Calculated properties

We ran DFT (r2SCAN) on magnesium nickel oxide (Mg3Ni5O8) (space group R-3m) and found that its Curie Weiss temperature is -144 K.

We ran DFT (r2SCAN) on intermetallic TiV3 (space group Cmcm) and found that its Curie Weiss temperature is -655 K.

We ran DFT (r2SCAN) on intermetallic NbMn4Zn (space group F-43m) and found that its Curie Weiss temperature is -1200 K.

When sodium manganese zirconium sulfide (Na2MnZr2S6) (space group C2/m) is calculated with DFT (r2SCAN), the Curie Weiss temperature is -16 K.